Simulation summary

## HfPd₂Au₄ (C2/m)
r2SCAN results
elastic stiffness constant C11: 210 GPa
elastic stiffness constant C12: 152 GPa
elastic stiffness constant C13: 123 GPa
elastic stiffness constant C22: 216 GPa
elastic stiffness constant C23: 152 GPa
elastic stiffness constant C33: 226 GPa